Relaxed structures from a DFT study of interstitial H near the interface of Al2O3 on In-terminated InAs(001)

They can include metastable forms and reference structures, such as a clean host or a free molecule. Learned potentials proposed many of the starting structures, and made any amorphous part.

A periodic cell (Al62As40H3In48O104, net moment 1 μB), relaxed in r2SCAN:
257
Lattice="12.2171 0 0 0 12.2171 0 -0.1269 -0.2775 28.9809" pbc="T T T"
In 2.682 0.164 0.36
In 11.945 9.068 0.495
In 6.205 2.981 0.634
In 8.954 6.208 0.607
In 6.268 8.746 0.56
In 9.216 11.864 0.704
As 4.371 7.285 1.582
As 1.382 4.53 1.745
H 2.361 5.705 1.83
As 1.48 10.569 1.817
As 10.776 1.397 1.932
As 4.356 1.572 1.875
As 7.358 10.659 2.008
As 7.529 4.63 2.128
As 10.607 7.524 2.133
In 3.137 8.965 3.206
In 9.142 3.026 3.398
In 2.884 3.136 3.426
In 5.859 0.006 3.46
In 12.148 5.983 3.538
In 5.857 6.169 3.451
In 9.013 9.133 3.451
In 0.074 12.078 3.47
As 7.559 1.468 4.876
As 1.532 7.591 4.889
As 4.436 10.564 4.915
As 10.622 10.628 4.935
As 1.49 1.485 4.962
As 4.462 4.544 4.995
As 10.62 4.456 5.026
As 7.506 7.589 4.965
In 6.039 2.99 6.431
In 9.034 6.032 6.442
In 12.161 9.057 6.417
In 9.064 12.146 6.436
In 12.142 2.926 6.515
In 2.952 6.073 6.513
In 6.019 9.12 6.476
In 2.977 12.124 6.454
As 10.608 7.526 7.948
As 4.53 1.427 7.959
As 10.57 1.433 8.001
As 1.433 4.49 8.005
As 7.538 4.506 7.985
As 4.539 7.564 8.013
As 1.434 10.609 7.958
As 7.551 10.635 8.002
In 6.037 -0.056 9.545
In 2.981 2.942 9.473
In 9.054 2.984 9.504
In 6.026 5.998 9.545
In 12.065 5.963 9.513
In 9.074 9.047 9.472
In 3.018 9.135 9.462
In 12.106 12.103 9.475
As 1.49 7.518 10.859
As 1.415 1.424 10.992
As 4.517 4.405 11.032
As 7.581 7.516 11.043
As 10.602 10.575 10.989
As 7.552 1.495 11.072
As 10.564 4.431 11.106
As 4.484 10.654 11.058
In 2.935 5.981 12.409
In 0.022 9.039 12.37
In 9.098 -0.086 12.499
In 6.013 9.049 12.515
In 2.954 -0.001 12.572
In 12.094 2.844 12.59
In 9.092 6.022 12.637
In 6.008 2.942 12.673
As 4.375 7.53 13.916
As 10.833 7.529 13.914
As 1.436 4.452 13.984
As 1.406 10.605 13.981
As 7.489 10.685 13.954
As 10.65 1.255 14.205
As 4.458 1.409 14.236
As 7.461 4.562 14.218
In 9.207 9.175 15.159
In 8.773 2.621 15.388
In 3.181 3.304 15.529
In -0.008 5.955 15.529
In 2.926 9.16 15.517
In 5.709 6.021 15.634
H 8.231 7.733 15.654
In 11.997 11.693 15.731
In 5.885 11.894 15.726
O 7.201 1.347 16.017
O 4.727 10.104 16.133
O 10.999 9.915 16.266
O 4.004 5.02 16.52
O 10.856 5.115 16.731
O 6.375 7.549 16.931
O 1.377 6.705 16.992
O 3.765 7.708 17.137
O 1.19 0.07 17.224
Al 5.154 8.77 17.215
O 2.383 2.611 17.335
O 8.294 9.821 17.265
O 8.942 2.679 17.436
O 1.744 9.627 17.478
Al 3.025 6.106 17.591
O 9.74 7.732 17.593
Al 7.949 8.08 17.57
Al 9.783 5.955 17.737
Al 7.258 1.361 17.782
O 11.461 1.772 17.791
O 8.135 5.344 17.846
Al 10.739 9.196 17.848
Al 0.93 1.677 17.925
O 6.013 0.078 17.952
Al 1.33 8.071 18.122
Al 1.857 11.142 18.384
O 8.661 0.467 18.452
Al 8.665 10.959 18.533
Al 8.211 3.782 18.586
O 5.7 9.624 18.611
Al 9.984 1.756 18.71
O 6.72 2.793 18.737
O 10.426 10.663 18.799
O 11.998 8.456 18.909
O 3.424 11.479 18.93
Al 2.937 3.126 18.954
O 2.606 4.861 18.953
Al 5.1 11.236 18.999
O 2.427 7.34 19.294
O 7.569 7.72 19.304
O 5.5 5.131 19.434
O 10.038 5.894 19.476
O 1.6 2.112 19.591
O 9.204 3.044 19.875
Al 6.389 6.503 19.872
O 0.781 11.52 19.875
Al 5.785 3.544 20.043
O 8.036 10.233 19.965
O 4.23 2.627 20.076
Al 11.19 11.512 20.146
Al 6.574 9.155 20.192
O 10.616 0.937 20.308
O 0.24 6.176 20.334
Al 1.948 5.688 20.42
O 5.278 7.814 20.353
O 11.556 3.386 20.461
Al 11.142 5.032 20.519
Al 3.567 7.904 20.518
Al 11.641 7.816 20.555
Al 9.081 6.61 20.835
O 5.55 10.775 20.772
Al 0.839 2.788 21.029
O 9.899 8.159 20.959
O 7.478 6.062 21.221
O 2.979 9.406 21.214
Al 1.543 -0.074 21.405
Al 10.098 2.392 21.362
Al 8.932 9.728 21.431
O 3.109 6.507 21.485
O 10.609 10.538 21.516
O 3.297 0.068 21.62
O 5.928 1.07 21.64
Al 4.226 1.627 21.626
O 6.702 3.577 21.559
O 1.717 4.221 21.572
O 10.131 5.515 21.863
O 7.357 8.801 21.93
Al 4.088 10.633 21.92
O 0.301 8.276 21.953
O 0.848 1.392 22.098
Al 6.597 11.717 22.239
O 8.778 1.667 22.354
O 8.284 11.145 22.375
Al 1.672 9.316 22.505
O 0.857 10.922 22.461
Al 7.075 2.165 22.576
Al 7.106 5.141 22.697
O 3.817 2.702 22.903
O 11.008 2.962 22.912
Al 4.056 6.407 22.941
O 5.302 5.166 22.981
Al 11.431 10.754 23.083
O 4.837 7.919 23.183
O 5.353 10.932 23.178
Al 1.514 4.575 23.351
O 0.136 5.604 23.407
Al 6.553 8.158 23.389
Al 8.99 0.194 23.455
O 10.869 0.208 23.506
O 8.483 4.323 23.494
Al 12.085 1.682 23.626
Al 10.469 4.964 23.575
O 3.016 10.34 23.576
O 7.15 0.561 23.768
Al 0.01 7.424 23.778
O 1.794 8.181 23.824
Al 4.785 3.729 23.88
O 7.261 6.615 23.944
O 2.878 5.549 24.006
O 6.325 2.829 24.143
O 11.49 9.359 24.153
O 1.081 3.144 24.297
O 10.456 6.717 24.28
Al 4.232 11.281 24.442
O 4.307 0.669 25.027
Al 2.69 9.118 25.045
O 6.605 9.082 24.973
O 8.947 11.384 24.994
Al 8.401 3.615 25.093
O 0.699 0.874 25.207
Al 6.503 1.282 25.285
O 10.125 4.112 25.311
O 4.508 4.478 25.538
Al 7.492 10.495 25.536
Al 3.417 5.926 25.698
Al 7.347 6.395 25.734
O 0.324 7.505 25.659
O 8.175 1.987 25.849
O 3.565 7.716 25.795
O 4.211 10.118 25.774
Al 1.29 2.438 25.882
Al 11.984 9.253 25.88
Al 10.457 6.916 26.014
O 1.455 10.097 25.957
O 7.312 4.605 26.118
Al 5.217 8.412 26.181
O 6.392 11.748 26.166
Al 0.747 11.714 26.337
O 11.419 10.925 26.371
O 5.848 6.826 26.481
O 8.746 7.121 26.486
Al 4.09 1.363 26.611
O 5.639 2.197 26.624
Al 9.745 11.177 26.589
Al 5.736 4 26.707
O 2.772 2.452 26.802
Al 10.901 4.037 26.878
O 2.193 5.521 26.902
O 10.695 8.476 26.901
O 8.406 10.04 26.971
O 0.124 3.005 27.063
O 11.405 5.708 27.057
Al 0.766 6.594 27.137
Al 5.095 10.957 27.11
Al 8.663 1.783 27.56
O 4.026 -0.036 27.739
O 9.698 0.316 27.705
O 5.53 9.386 27.72
Al 9.081 8.606 27.753
O 0.991 0.29 27.916
O 9.939 2.946 27.883
H 9.184 5.134 28.129
O 5.085 4.137 28.327
In 2.9 4.073 28.401
O 0.926 7.69 28.427
In 11.567 1.6 28.516
O 7.514 1.479 28.8
O 8.014 7.8 28.946
O 10.041 9.839 28.92

A periodic cell (Al62As40H3In48O104, charge -1), relaxed in r2SCAN:
257
Lattice="12.2171 0 0 0 12.2171 0 -0.1269 -0.2775 28.9809" pbc="T T T"
In 2.597 0.514 0.306
In 6.362 8.863 0.487
In 9.049 6.231 0.647
In 11.993 9.005 0.634
In 6.113 3.196 0.802
In 9.38 11.683 0.757
H 3.778 6.689 1.105
As 1.389 4.061 1.458
As 1.504 10.698 1.749
As 4.567 1.422 1.915
As 10.697 1.365 1.911
As 4.626 7.588 1.972
As 7.441 10.614 2.079
As 7.658 4.666 2.218
As 10.641 7.494 2.253
In 0.224 5.87 3.228
In 2.94 2.935 3.313
In 2.941 9.166 3.36
In 0.023 12.093 3.447
In 9.208 2.942 3.495
In 6.021 -0.005 3.579
In 9.043 9.078 3.56
In 5.994 6.039 3.669
As 10.786 4.503 4.902
As 1.511 7.536 4.894
As 1.498 1.443 4.962
As 7.623 1.472 5.026
As 4.385 4.453 4.982
As 4.508 10.579 4.971
As 10.646 10.619 4.987
As 7.548 7.578 5.103
In 9.166 5.959 6.426
In 12.172 9.023 6.435
In 12.169 2.946 6.484
In 6.011 2.978 6.48
In 2.97 6.066 6.519
In 2.996 12.118 6.481
In 9.137 12.134 6.528
In 6.02 9.107 6.572
As 4.526 1.414 8.009
As 10.644 1.452 8.038
As 1.458 4.48 8.017
As 7.577 4.498 7.969
As 10.635 7.504 7.983
As 1.454 10.584 7.97
As 4.546 7.525 8.061
As 7.578 10.63 8.055
In 2.984 2.937 9.509
In 9.072 2.975 9.507
In 12.092 5.943 9.534
In 9.095 9.021 9.501
In 3.025 9.118 9.486
In 12.161 12.1 9.497
In 6.053 -0.062 9.581
In 6.076 5.973 9.56
As 1.502 7.502 10.887
As 1.44 1.416 11.039
As 4.546 4.391 11.046
As 10.63 10.572 10.991
As 7.571 1.5 11.088
As 10.575 4.42 11.123
As 7.604 7.498 11.073
As 4.494 10.641 11.076
In 2.957 5.96 12.419
In 0.03 9.031 12.382
In 9.122 -0.088 12.493
In 6.033 9.042 12.519
In 2.985 -0.009 12.602
In 12.103 2.84 12.605
In 6.019 2.93 12.698
In 9.111 6.006 12.664
As 4.386 7.529 13.909
As 10.845 7.523 13.931
As 7.496 10.697 13.941
As 1.454 4.434 14.001
As 1.418 10.599 13.988
As 10.654 1.256 14.21
As 7.462 4.562 14.241
As 4.481 1.395 14.27
In 9.199 9.175 15.137
In 8.772 2.612 15.389
In 0.005 5.94 15.533
In 2.935 9.148 15.512
In 3.192 3.286 15.554
In 5.69 6.024 15.637
H 8.179 7.757 15.62
In 12.003 11.7 15.717
In 5.904 11.866 15.751
O 7.212 1.326 16.028
O 4.744 10.084 16.123
O 10.986 9.933 16.24
O 4.009 5.008 16.534
O 10.818 5.119 16.694
O 1.386 6.676 16.993
O 6.366 7.532 16.962
O 3.762 7.694 17.106
O 1.172 0.055 17.229
Al 5.143 8.76 17.227
O 8.258 9.844 17.246
O 2.405 2.568 17.355
O 8.944 2.69 17.433
O 9.721 7.751 17.539
O 1.77 9.614 17.488
Al 3.034 6.089 17.62
Al 7.937 8.108 17.559
Al 9.778 5.974 17.72
Al 7.269 1.344 17.79
O 11.476 1.815 17.769
Al 10.744 9.2 17.812
Al 0.937 1.661 17.942
O 8.142 5.355 17.918
O 6.05 0.044 17.984
Al 1.361 8.049 18.115
O 8.69 0.472 18.442
Al 1.865 11.134 18.387
Al 8.646 10.962 18.526
Al 8.205 3.771 18.595
O 5.674 9.618 18.623
Al 10.005 1.771 18.69
O 6.721 2.774 18.729
O 11.999 8.425 18.84
O 10.409 10.644 18.788
O 3.435 11.519 18.888
Al 2.941 3.086 18.976
O 2.613 4.815 18.957
Al 5.098 11.231 19.037
O 2.478 7.279 19.258
O 7.591 7.721 19.294
O 5.489 5.106 19.394
O 10.124 5.995 19.445
O 1.59 2.102 19.614
Al 6.406 6.472 19.806
O 9.244 3.077 19.861
O 0.766 11.523 19.854
Al 5.773 3.527 20.027
O 7.987 10.253 19.952
O 4.223 2.617 20.116
Al 11.176 11.51 20.129
Al 6.55 9.131 20.193
O 10.636 0.952 20.276
O 0.29 6.156 20.303
O 5.285 7.765 20.304
Al 1.981 5.645 20.427
Al 11.584 7.761 20.449
O 11.582 3.404 20.499
Al 11.165 5.049 20.495
Al 3.581 7.867 20.52
Al 9.064 6.653 20.777
O 5.504 10.709 20.826
O 9.869 8.204 20.896
Al 0.866 2.801 21.067
O 2.924 9.378 21.097
O 7.489 6.03 21.16
Al 10.112 2.393 21.345
Al 1.504 -0.066 21.402
Al 8.89 9.739 21.408
O 5.959 1.03 21.541
O 6.751 3.561 21.493
O 3.11 6.481 21.502
O 10.532 10.579 21.498
O 3.255 0.07 21.573
O 1.787 4.205 21.61
Al 4.255 1.577 21.652
O 10.185 5.625 21.82
O 0.202 8.31 21.846
O 7.349 8.759 21.896
Al 4.004 10.601 21.937
O 0.802 1.393 22.113
O 8.785 1.639 22.296
Al 6.496 11.684 22.277
O 0.791 10.908 22.408
O 8.191 11.095 22.405
Al 7.084 2.132 22.493
Al 1.646 9.295 22.452
Al 7.128 5.1 22.639
O 10.96 2.994 22.922
O 4.061 2.572 23.03
O 5.33 5.105 22.971
Al 4.082 6.343 22.953
Al 11.385 10.756 23.05
O 4.837 7.878 23.107
O 5.169 11.097 23.249
O 0.148 5.622 23.349
Al 6.54 8.108 23.341
Al 8.957 0.175 23.406
O 8.607 4.426 23.398
Al 1.577 4.646 23.399
O 2.926 10.19 23.401
O 10.811 0.196 23.472
Al 10.462 4.95 23.52
Al 12.097 7.451 23.529
Al 12.02 1.711 23.628
O 7.104 0.593 23.703
O 1.604 8.08 23.728
O 7.243 6.578 23.901
Al 4.946 3.691 24
O 6.627 2.961 24.08
O 2.981 5.534 24.107
O 11.408 9.352 24.124
O 1.119 3.178 24.242
O 10.522 6.774 24.256
Al 3.872 11.166 24.456
O 6.554 9.051 24.902
Al 8.338 3.636 24.956
O 8.831 11.436 24.99
O 3.367 0.43 25.096
O 0.428 1.026 25.222
Al 6.743 1.204 25.307
O 10.08 4.205 25.313
Al 2.134 8.747 25.271
Al 7.424 10.443 25.494
O 4.669 4.37 25.644
Al 7.192 6.319 25.683
O 8.327 1.988 25.763
Al 1.291 2.487 25.833
Al 3.744 5.934 25.827
O 3.458 7.739 25.795
O 4.189 10.111 25.8
O 1.29 10.274 25.813
Al 11.822 9.348 25.88
Al 10.284 6.813 25.971
O 0.72 7.872 26.004
Al 5.075 8.496 26.046
O 7.302 4.579 26.089
O 6.35 11.742 26.1
O 5.476 2.009 26.223
O 5.59 6.79 26.251
Al 0.574 11.833 26.288
O 8.596 7.059 26.435
O 11.225 11.003 26.418
Al 3.92 1.251 26.479
Al 9.543 11.309 26.628
O 2.747 2.476 26.814
Al 10.972 4.083 26.822
O 10.613 8.379 26.762
Al 5.912 3.664 26.877
O 11.478 5.787 26.893
O 8.354 9.985 26.922
O 0.3 3.273 27.039
O 2.362 5.607 26.98
Al 5.048 10.967 27.087
Al 0.852 6.618 27.244
Al 8.69 1.999 27.534
Al 9.071 8.571 27.683
O 5.541 9.37 27.663
O 4.082 0.013 27.784
O 9.088 0.287 27.836
O 0.888 0.379 27.837
O 10.166 2.877 27.869
O 7.182 2.695 28.086
H 9.404 5.138 28.201
In 2.797 4.027 28.306
O 4.907 4.025 28.33
In 12.024 2.029 28.829
O 0.871 7.353 28.785
O 8.027 7.749 28.894
O 10.09 9.712 28.861

A periodic cell (Al62As40H3In48O104, charge -1), relaxed in r2SCAN:
257
Lattice="12.2171 0 0 0 12.2171 0 -0.1269 -0.2775 28.9809" pbc="T T T"
In 2.665 0.291 0.358
In 6.257 8.716 0.494
In 11.931 9.014 0.488
In 8.952 6.162 0.59
In 9.256 11.735 0.699
In 6.167 3.137 0.753
As 4.477 6.982 1.322
As 1.352 4.089 1.403
As 1.399 10.653 1.779
As 10.643 1.348 1.903
As 4.425 1.535 1.895
H 3.574 8.099 1.899
As 7.328 10.586 1.978
As 10.619 7.465 2.113
As 7.548 4.702 2.244
In 0.086 5.819 3.227
In 2.832 3.018 3.347
In 5.92 0 3.449
In 9.128 2.955 3.428
In 8.998 9.071 3.434
In 5.807 6.172 3.512
In 12.149 12.117 3.473
In 2.734 9.285 3.579
As 7.53 1.457 4.93
As 4.348 4.51 4.946
As 10.687 4.48 4.904
As 1.41 7.463 4.898
As 10.569 10.581 4.944
As 1.434 1.457 4.961
As 7.469 7.595 4.987
As 4.487 10.615 4.975
In 5.962 2.991 6.417
In 9.05 5.978 6.373
In 12.085 9.009 6.44
In 12.101 2.949 6.487
In 2.929 6.047 6.538
In 6.011 9.098 6.545
In 2.939 12.147 6.491
In 9.05 12.129 6.457
As 7.514 4.495 7.94
As 1.396 10.58 7.944
As 4.491 1.441 7.986
As 10.563 1.434 7.996
As 1.397 4.477 8.017
As 4.508 7.54 8.036
As 10.544 7.487 7.96
As 7.532 10.64 8.037
In 2.94 2.943 9.505
In 9.022 2.978 9.482
In 12.029 5.949 9.521
In 6.025 5.974 9.541
In 9.046 9.033 9.494
In 2.985 9.13 9.468
In 12.097 12.103 9.472
In 6.009 -0.049 9.562
As 1.459 7.509 10.861
As 1.391 1.413 11.015
As 4.504 4.4 11.042
As 10.589 10.576 10.986
As 7.534 1.502 11.077
As 10.529 4.415 11.108
As 7.556 7.5 11.057
As 4.458 10.648 11.06
In 2.913 5.975 12.408
In 0.007 9.045 12.372
In 9.088 -0.08 12.496
In 5.995 9.048 12.511
In 2.949 0.001 12.585
In 12.066 2.841 12.595
In 9.077 6.014 12.646
In 5.995 2.944 12.688
As 4.353 7.532 13.906
As 10.826 7.523 13.913
As 7.477 10.685 13.947
As 1.421 4.442 13.992
As 1.397 10.607 13.983
As 10.635 1.254 14.216
As 7.446 4.567 14.236
As 4.457 1.403 14.254
In 9.212 9.187 15.142
In 8.767 2.628 15.393
In 3.175 3.301 15.532
In -0.014 5.955 15.533
In 2.923 9.162 15.507
In 5.68 6.031 15.624
H 8.228 7.752 15.658
In 11.996 11.7 15.729
In 5.893 11.888 15.74
O 7.205 1.345 16.033
O 4.723 10.104 16.134
O 11.001 9.915 16.257
O 3.996 5.015 16.527
O 10.834 5.128 16.729
O 6.369 7.556 16.923
O 1.376 6.694 16.997
O 3.763 7.701 17.128
O 1.19 0.071 17.227
Al 5.143 8.77 17.216
O 8.277 9.847 17.248
O 2.399 2.6 17.348
O 8.957 2.687 17.442
Al 7.944 8.106 17.545
O 1.757 9.627 17.486
Al 3.024 6.101 17.601
O 9.733 7.748 17.586
Al 9.78 5.974 17.749
Al 7.276 1.356 17.794
O 11.485 1.806 17.799
Al 10.751 9.195 17.837
Al 0.949 1.674 17.945
O 8.14 5.353 17.906
O 6.043 0.065 17.979
Al 1.345 8.066 18.119
Al 1.87 11.145 18.381
O 8.689 0.474 18.455
Al 8.668 10.964 18.526
Al 8.232 3.777 18.604
O 5.678 9.621 18.619
Al 10.009 1.766 18.712
O 6.748 2.783 18.754
O 10.431 10.658 18.79
O 12.004 8.44 18.888
O 3.436 11.507 18.916
Al 2.959 3.116 18.959
O 2.619 4.848 18.96
Al 5.106 11.237 19.018
O 2.45 7.325 19.281
O 7.568 7.741 19.276
O 5.511 5.12 19.433
O 10.09 5.931 19.478
O 1.626 2.11 19.616
Al 6.422 6.491 19.832
O 9.255 3.066 19.88
O 0.788 11.528 19.862
Al 5.804 3.538 20.046
O 8.03 10.242 19.956
O 4.257 2.614 20.07
Al 11.198 11.512 20.134
Al 6.579 9.143 20.18
O 10.642 0.942 20.3
O 0.272 6.162 20.328
O 5.298 7.789 20.34
Al 1.974 5.677 20.428
O 11.601 3.381 20.502
Al 11.172 5.023 20.51
Al 11.635 7.792 20.524
Al 3.59 7.895 20.507
Al 9.114 6.602 20.848
O 5.549 10.752 20.799
O 9.898 8.164 20.948
Al 0.893 2.8 21.068
O 7.507 6.049 21.19
O 2.985 9.401 21.172
Al 1.545 -0.061 21.396
Al 10.143 2.391 21.372
Al 8.932 9.728 21.417
O 6.748 3.57 21.547
O 3.132 6.504 21.48
O 10.594 10.553 21.5
O 3.3 0.062 21.6
O 5.971 1.061 21.606
Al 4.262 1.598 21.607
O 1.771 4.232 21.602
O 10.171 5.514 21.857
O 0.282 8.291 21.909
O 7.364 8.79 21.91
Al 4.076 10.62 21.935
O 0.855 1.395 22.119
Al 6.585 11.709 22.247
O 8.813 1.656 22.335
O 0.851 10.922 22.427
O 8.267 11.125 22.381
Al 1.661 9.308 22.45
Al 7.113 2.15 22.558
Al 7.137 5.121 22.668
O 3.911 2.663 22.896
Al 4.088 6.389 22.928
O 11.02 2.976 22.951
O 5.335 5.145 22.967
Al 11.432 10.759 23.059
O 4.846 7.914 23.154
O 5.294 11.038 23.213
Al 9.01 0.178 23.436
Al 1.581 4.618 23.392
O 0.171 5.609 23.427
Al 6.56 8.135 23.351
O 10.873 0.204 23.495
O 8.533 4.349 23.489
O 2.991 10.295 23.527
Al 10.502 4.956 23.572
Al 12.101 1.698 23.659
O 7.179 0.579 23.757
Al 0.015 7.433 23.781
O 1.761 8.181 23.77
Al 4.849 3.7 23.883
O 7.27 6.6 23.901
O 2.952 5.589 24.046
O 6.428 2.843 24.138
O 11.457 9.376 24.131
O 1.177 3.15 24.276
O 10.471 6.721 24.259
Al 4.098 11.316 24.441
O 6.571 9.062 24.925
Al 2.583 9.135 25.026
O 8.911 11.379 24.983
O 3.767 0.616 25.082
Al 8.425 3.646 25.091
O 0.602 0.953 25.247
Al 6.699 1.293 25.323
O 10.14 4.161 25.337
O 4.53 4.39 25.527
Al 7.451 10.476 25.488
O 0.362 7.569 25.643
Al 3.637 5.993 25.738
Al 7.253 6.353 25.681
O 4.173 10.134 25.749
O 3.468 7.795 25.791
O 8.289 2.024 25.874
Al 1.373 2.47 25.878
Al 11.924 9.283 25.863
O 1.38 10.166 25.909
Al 10.394 6.877 25.99
O 7.277 4.587 26.115
Al 5.13 8.459 26.07
O 6.33 11.751 26.072
O 5.619 6.754 26.23
O 8.66 7.061 26.445
O 11.346 10.942 26.413
Al 0.663 11.776 26.36
O 5.611 2.095 26.501
Al 4.041 1.315 26.619
Al 9.657 11.165 26.603
Al 5.736 3.867 26.695
O 10.622 8.45 26.818
O 2.808 2.49 26.91
Al 11 4.056 26.862
O 2.316 5.61 26.906
O 8.338 9.973 26.918
O 0.315 3.222 27.034
O 11.426 5.76 27.041
Al 0.819 6.636 27.085
Al 5.073 10.943 27.084
Al 8.782 1.843 27.625
O 5.53 9.347 27.64
Al 9.035 8.557 27.701
O 4.087 -0.044 27.802
O 9.378 0.195 27.765
O 0.996 0.352 27.914
O 10.188 2.864 27.892
H 9.164 5.01 28.144
O 5.029 4.104 28.284
In 2.881 4.162 28.362
O 0.947 7.721 28.396
O 7.47 1.932 28.691
In 12.012 2.012 28.844
O 7.977 7.723 28.885
O 10.009 9.728 28.884
